{"formula": "BaThPt2", "sg": "Pmmn", "case": "(001) surface", "xc": "DFT (r2SCAN)", "vacuum work function [eV]": 2.04}
{"formula": "Sn1 Th2", "sg": "P6_3/mmc", "case": "(0001)-oriented surface", "xc": "DFT (PBE)", "vacuum work function [eV]": 3.11}
{"formula": "Pa3 Th1", "sg": "Pm-3m", "case": "(1 1 0)-oriented surface", "xc": "DFT (PBE)", "vacuum work function [eV]": 3.28}
{"formula": "Cu3Au-type ScPt3", "case": "(1 1 1)-oriented surface", "xc": "r2SCAN+rVV10", "vacuum work function [eV]": 4.94}
{"formula": "Be1 Pt1 Sr1", "sg": "P2_13", "case": "(1 1 0)-oriented surface", "xc": "r2SCAN+rVV10", "vacuum work function [eV]": 2.23}
{"formula": "Ac1 Pt2 Sn2", "sg": "I4/mmm", "case": "(1 0 1)-oriented surface", "xc": "DFT (r2SCAN)", "vacuum work function [eV]": 3.02}
{"formula": "Bi2 Li1 Te3 Th4", "sg": "R-3m", "case": "(0001)-oriented surface", "xc": "r2SCAN+rVV10", "vacuum work function [eV]": 3.18}
{"formula": "As2 Ba2 Hg1 Ru2", "sg": "P2_1/m", "case": "(0 0 1)-oriented surface", "xc": "r2SCAN+rVV10", "vacuum work function [eV]": 3.28}
{"formula": "1T-lithium titanium disulfide", "case": "(01-11)-oriented surface", "xc": "DFT (PBE)", "vacuum work function [eV]": 3.77}
{"formula": "CsCl-type VTc", "case": "(2 1 1)-oriented surface", "xc": "DFT (PBE)", "vacuum work function [eV]": 4.05}
{"formula": "beta-WB", "sg": "Cmcm", "case": "(130) surface", "xc": "DFT (r2SCAN)", "vacuum work function [eV]": 4.81}
{"formula": "Pd4P", "sg": "Cmmm", "case": "(131) surface", "xc": "DFT (r2SCAN)", "vacuum work function [eV]": 5.00}